First-principles data

Calculations on Si(Al) in wurtzite aluminum nitride (most stable configuration of each charge state) with DD-r2SCAN (remark: not checked against measurements) yield a relaxation volume (charge state -1, electron reservoir at the VBM) of 3.2 Å³, a relaxation volume in charge state -1 with the Fermi level at the conduction band minimum of -3.8 Å³, a gradient of formation energy against tensile biaxial strain, (001) plane, charge -1, p-type limit (EF at VBM) of -111 meV/%, a strain derivative of the defect formation energy for uniaxial stress along [100] (tensile strain positive), charge state -1, EF at the VBM, minimum over defect orientations of -55 meV/% and an upper limit over orientations of the formation energy vs. tensile strain slope, uniaxial stress along [100], charge -1, Fermi energy at the valence band edge of -10 meV/%.
Calculations on Si(Al) in Mo3Al (space group Pm-3n) with r2SCAN yield a defect relaxation volume (216-site supercell) of -2.4 Å³, a d_min(defect–Mo) of 2.75 Å and a QTAIM charge of the Si defect atom of -0.65 e.
With RPBE, we obtain for Sn(Si) in fluorite-type cobalt disilicide (remark: not checked against measurements) a relaxation volume ΔV_rel of 11.0 Å³, a biaxial strain coefficient of the formation energy, (001) plane, tensile strain positive of -88 meV/% and a formation energy change per unit tensile strain under [100] uniaxial stress of -27 meV/%.
Calculations on Au on Mg's site in MgO (space group Fm-3m) (in its lowest form at each charge) with DD-r2SCAN (remark: not checked against measurements) yield a relaxation volume (charge state -1, electron reservoir at the VBM) of 14.6 Å³, a relaxation volume in charge state -1 with the Fermi level at the conduction band minimum of 4.2 Å³, a gradient of formation energy against tensile biaxial strain, (001) plane, charge -1, p-type limit (EF at VBM) of -230 meV/% and a ∂E_form/∂ε for [110] uniaxial loading with free lateral relaxation, tensile strain positive, charge -1, Fermi energy at the VBM of -108 meV/%.
With r2SCAN, we obtain for P(Si) in alpha-quartz silicon dioxide (space group P3221) (most stable configuration of each charge state) (remark: not checked against measurements) a relaxation volume (charge state +1, electron reservoir at the VBM) of -10.9 Å³, a relaxation volume in charge state +1 with the Fermi level at the conduction band minimum of 4.0 Å³, a gradient of formation energy against tensile biaxial strain, (001) plane, charge +1, p-type limit (EF at VBM) of 52 meV/%, a strain derivative of the defect formation energy for uniaxial stress along [100] (tensile strain positive), charge state +1, EF at the VBM, minimum over defect orientations of 9 meV/% and an upper limit over orientations of the formation energy vs. tensile strain slope, uniaxial stress along [100], charge +1, Fermi energy at the valence band edge of 28 meV/%.
With HSE06, we obtain for Pd(i) in baddeleyite-type hafnia (lowest-energy structure on the migration pathway) (remark: not checked against measurements) a relaxation volume ΔV_rel of the 0 charge state of 9.1 Å³.
With RPBE, we obtain for Zr on Ta's site in θ-TaN (space group P-6m2) (remark: a doubtful electronic state; not checked against measurements) a relaxation volume ΔV_rel of 3.1 Å³, a biaxial strain coefficient of the formation energy, (001) plane, tensile strain positive of -111 meV/% and a formation energy change per unit tensile strain under [100] uniaxial stress of -39 meV/%.
Calculations on a vacancy of C in C (space group Fd-3m) (in its lowest form at each charge) with r2SCAN yield a relaxation volume (charge state +1, electron reservoir at the VBM) of 0.8 Å³, a relaxation volume in charge state +1 with the Fermi level at the conduction band minimum of 1.6 Å³, a (dE_f/dε_∥)_min over orientations, (001) biaxial strain, tension positive, q = +1, EF = E_VBM of -72 meV/%, a biaxial strain coefficient of the defect formation energy ((001) plane, tensile positive), highest value over all orientations, charge state +1, Fermi energy at the valence-band edge of -21 meV/%, a strain derivative of the defect formation energy for uniaxial stress along [110] (tensile strain positive), charge state +1, EF at the VBM, minimum over defect orientations of -74 meV/% and an upper limit over orientations of the formation energy vs. tensile strain slope, uniaxial stress along [110], charge +1, Fermi energy at the valence band edge of 3 meV/%.
With RPBE, we obtain for vanadium (V, which isn't a vacancy) on Ti's site in rock-salt TiN (space group Fm-3m) (remark: not checked against measurements) a relaxation volume ΔV_rel of -1.4 Å³, a local magnetic moment on the solute atom of 1.0 μ_B, a total magnetization change on defect formation of 0.9 μ_B, a biaxial strain coefficient of the formation energy, (001) plane, tensile strain positive of 35 meV/% and a formation energy change per unit tensile strain under [100] uniaxial stress of 14 meV/%.
Calculations on nitrogen displaced off-center from the rhodium lattice site in rhodium silicide (RhSi) (space group Pnma) with r2SCAN (remark: may depend on the cell's size) yield a defect relaxation volume (192-site supercell) of -0.9 Å³, a d_min(defect–Si) of 1.75 Å, a Δr(N), displacement of the defect atom from the site centre of 1.21 Å and a QTAIM charge of the N defect atom of -2.20 e.
Calculations on Cu(In) in bixbyite indium(III) oxide (most stable configuration of each charge state) with HSE06 (remark: the spin is unsure; not checked against measurements) yield a relaxation volume (charge state +1, electron reservoir at the VBM) of -6.4 Å³ and a relaxation volume in charge state +1 with the Fermi level at the conduction band minimum of -0.5 Å³.
With DD-r2SCAN, we obtain for As on Si's site next to In on Si's site in diamond cubic Si (space group Fd-3m) (in its lowest form at each charge) a relaxation volume ΔV_rel of the 0 charge state of 13.4 Å³, a biaxial strain coefficient of the formation energy, (001) plane, tensile strain positive, charge state q = 0 of -105 meV/%, a strain sensitivity of the defect formation energy under [110] uniaxial tensile stress, signed minimum over orientations (q = 0) of -51 meV/% and a dE_f/dε for uniaxial stress ∥ [110] (ε > 0 in tension, q = 0, max. over orientations) of -47 meV/%.
With r2SCAN, we obtain for H(i) in vanadium disilicide (VSi2) (space group P6222) (another low-lying configuration, hydrogen surrounded by 2 vanadium and 2 silicon atoms, 1.62 Å from the nearest silicon position in the pristine host) (remark: rough, from a coarse k-mesh) a relaxation volume ΔV_rel of 2.8 Å³.
With r2SCAN, we obtain for Cl interstitial migration in titanium trialuminide (TiAl3) (space group I4/mmm) (highest saddle point for 3D diffusion, Cl coordinated by 3 Al and 2 Ti, host Al displaced from lattice sites) (remark: rough, from a coarse k-mesh) a relaxation volume ΔV_rel of 24.8 Å³.
Calculations on Si on Al's site in CuAl2 (space group I4/mcm) with r2SCAN yield a defect relaxation volume (192-site supercell) of -1.6 Å³, a d_min(defect–Cu) of 2.51 Å and a QTAIM charge of the Si defect atom of -0.69 e.
With r2SCAN, we obtain for H interstitial migration in vanadium aluminum carbide (V2AlC) (space group P63/mmc) ((001) in-plane diffusion, highest-lying saddle configuration, hydrogen neighboured by 1 Al and 2 V) (remark: rough, from a coarse k-mesh) a relaxation volume ΔV_rel of 2.3 Å³.
Calculations on Li(i) in cubic scandia (space group Ia-3) (lowest-energy structure on the migration pathway) with HSE06 (remark: a rival form or path lies close; not checked against measurements) yield a relaxation volume (charge state +1, electron reservoir at the VBM) of 4.6 Å³ and a relaxation volume in charge state +1 with the Fermi level at the conduction band minimum of 5.9 Å³.
With PBEsol, we obtain for Sn on Co's site next to a vacancy of Co in hcp Co (space group P63/mmc) (in the lowest form on its migration path) (remark: a rival form or path lies close; the same calculation in RPBE missed its lab check) a relaxation volume ΔV_rel of 4.1 Å³.
With HSE06, we obtain for the N(O)–N(O) pair in wurtzite zinc(II) oxide (most stable configuration of each charge state) (remark: not checked against measurements) a relaxation volume (charge state -1, electron reservoir at the VBM) of 0.9 Å³, a relaxation volume in charge state -1 with the Fermi level at the conduction band minimum of -1.7 Å³, a gradient of formation energy against tensile biaxial strain, (001) plane, charge -1, p-type limit (EF at VBM) of -26 meV/%, a strain derivative of the defect formation energy for uniaxial stress along [100] (tensile strain positive), charge state -1, EF at the VBM, minimum over defect orientations of -13 meV/% and an upper limit over orientations of the formation energy vs. tensile strain slope, uniaxial stress along [100], charge -1, Fermi energy at the valence band edge of -4 meV/%.
With HSE06, we obtain for the Ge(Zr)–O(i) pair in baddeleyite (zirconium dioxide) (most stable configuration of each charge state) (remark: not checked against measurements) a relaxation volume (charge state +1, electron reservoir at the VBM) of 2.5 Å³ and a relaxation volume in charge state +1 with the Fermi level at the conduction band minimum of 1.9 Å³.
Calculations on Ca(Ga) in wurtzite gallium(III) nitride (space group P63mc) (most stable configuration of each charge state) with HSEsol (remark: not checked against measurements) yield a relaxation volume (charge state +1, electron reservoir at the VBM) of 11.6 Å³, a relaxation volume in charge state +1 with the Fermi level at the conduction band minimum of 17.4 Å³, a gradient of formation energy against tensile biaxial strain, (001) plane, charge +1, p-type limit (EF at VBM) of -280 meV/%, a strain derivative of the defect formation energy for uniaxial stress along [100] (tensile strain positive), charge state +1, EF at the VBM, minimum over defect orientations of -94 meV/% and an upper limit over orientations of the formation energy vs. tensile strain slope, uniaxial stress along [100], charge +1, Fermi energy at the valence band edge of -93 meV/%.
Calculations on Al(Si) in nickel disilicide (NiSi2) (space group Fm-3m) with PBEsol (remark: not checked against measurements) yield a relaxation volume ΔV_rel of 0.4 Å³, a biaxial strain coefficient of the formation energy, (001) plane, tensile strain positive of -2 meV/% and a formation energy change per unit tensile strain under [100] uniaxial stress of -1 meV/%.
With DD-r2SCAN, we obtain for Ag(i) in 4H-silicon carbide (most stable configuration of each charge state) (remark: not checked against measurements) a relaxation volume (charge state +1, electron reservoir at the VBM) of 18.6 Å³, a relaxation volume in charge state +1 with the Fermi level at the conduction band minimum of 19.1 Å³, a gradient of formation energy against tensile biaxial strain, (001) plane, charge +1, p-type limit (EF at VBM) of -552 meV/% and a ∂E_form/∂ε for [100] uniaxial loading with free lateral relaxation, tensile strain positive, charge +1, Fermi energy at the VBM of -220 meV/%.
Calculations on the Al(Si)–Vac(N) pair in beta-silicon nitride (most stable configuration of each charge state) with DD-r2SCAN (remark: not checked against measurements) yield a relaxation volume ΔV_rel of the 0 charge state of -0.2 Å³, a biaxial strain coefficient of the formation energy, (001) plane, tensile strain positive, charge state q = 0 of 57 meV/%, a strain sensitivity of the defect formation energy under [100] uniaxial tensile stress, signed minimum over orientations (q = 0) of -12 meV/% and a dE_f/dε for uniaxial stress ∥ [100] (ε > 0 in tension, q = 0, max. over orientations) of 37 meV/%.
Calculations on P(Si) in titanium monosilicide (TiSi) (space group Pnma) with r2SCAN yield a defect relaxation volume (192-site supercell) of -2.5 Å³, a d_min(defect–Si) of 2.42 Å and a QTAIM charge of the P defect atom of -1.78 e.
With r2SCAN, we obtain for the Cu(Au)–Vac(Au) pair in face-centered cubic gold (lowest-energy structure on the migration pathway) (remark: a rival form or path lies close; the same calculation in PBEsol missed its lab check) a relaxation volume ΔV_rel of -13.0 Å³.
Calculations on Mg on Zn's site next to interstitial O in InGaZnO4 (space group P2/m) (with its cations ordered, in its lowest form at each charge) with DD-r2SCAN (remark: not checked against measurements) yield a relaxation volume (charge state -2, electron reservoir at the VBM) of 4.9 Å³, a relaxation volume in charge state -2 with the Fermi level at the conduction band minimum of -2.4 Å³, a gradient of formation energy against tensile biaxial strain, (001) plane, charge -2, p-type limit (EF at VBM) of -289 meV/% and a ∂E_form/∂ε for [100] uniaxial loading with free lateral relaxation, tensile strain positive, charge -2, Fermi energy at the VBM of -55 meV/%.
Calculations on the Ge(Si)–Vac(Si) pair in C54 titanium disilicide (lowest-energy structure on the migration pathway) with r2SCAN (remark: a rival form or path lies close; not checked against measurements) yield a relaxation volume ΔV_rel of 2.1 Å³.
Calculations on H(i) in zincblende SiGe (ordered alloy, lowest-energy configuration for each charge state) with r2SCAN (remark: not checked against measurements) yield a relaxation volume (charge state +1, electron reservoir at the VBM) of 10.9 Å³, a relaxation volume in charge state +1 with the Fermi level at the conduction band minimum of 8.1 Å³, a gradient of formation energy against tensile biaxial strain, (001) plane, charge +1, p-type limit (EF at VBM) of -75 meV/%, a strain derivative of the defect formation energy for uniaxial stress along [110] (tensile strain positive), charge state +1, EF at the VBM, minimum over defect orientations of -52 meV/% and an upper limit over orientations of the formation energy vs. tensile strain slope, uniaxial stress along [110], charge +1, Fermi energy at the valence band edge of -20 meV/%.
With HSE06, we obtain for the Cl(O)–Vac(O) pair in alpha-aluminum oxide (most stable configuration of each charge state) (remark: not checked against measurements) a relaxation volume (charge state +1, electron reservoir at the VBM) of 10.3 Å³, a relaxation volume in charge state +1 with the Fermi level at the conduction band minimum of 18.5 Å³, a gradient of formation energy against tensile biaxial strain, (001) plane, charge +1, p-type limit (EF at VBM) of -181 meV/%, a strain derivative of the defect formation energy for uniaxial stress along [100] (tensile strain positive), charge state +1, EF at the VBM, minimum over defect orientations of -84 meV/% and an upper limit over orientations of the formation energy vs. tensile strain slope, uniaxial stress along [100], charge +1, Fermi energy at the valence band edge of -30 meV/%.
Calculations on the Zn(Cu)–Vac(Cu) pair in copper (Cu) (space group Fm-3m) (lowest-energy structure on the migration pathway) with r2SCAN (remark: a rival form or path lies close; the same calculation in PBEsol missed its lab check) yield a relaxation volume ΔV_rel of -2.1 Å³.
Calculations on interstitial Ti in diamond-cubic Ge (space group Fd-3m) (in its lowest form at each charge) with DD-r2SCAN yield a relaxation volume (charge state +1, electron reservoir at the VBM) of 14.0 Å³, a relaxation volume in charge state +1 with the Fermi level at the conduction band minimum of 21.7 Å³, a gradient of formation energy against tensile biaxial strain, (001) plane, charge +1, p-type limit (EF at VBM) of -84 meV/% and a ∂E_form/∂ε for [110] uniaxial loading with free lateral relaxation, tensile strain positive, charge +1, Fermi energy at the VBM of -41 meV/%.